Computed values

A La substitutional on Be in CdBe₂S₃ [Cmc2₁] was studied in the study of a defect in HSE06 (with r²SCAN's lattice and size correction), where its La's donor level below the conduction-band bottom, by HSE06 equals 0.93 eV, its defect's acceptor level by HSE06, above the valence-band top equals 3.29 eV and its defect's deepest level by HSE06, from the nearer band edge equals 0.93 eV.
A La substitutional on Cd in cadmium gallium selenide [Pc] was studied in a hydrogen-like model (on r²SCAN+rVV10's band mass) (remark: a hydrogen-like estimate), where its La's donor level below the conduction-band bottom, by HSE06 equals 0.03 eV and its defect's deepest level by HSE06, from the nearer band edge equals 0.03 eV.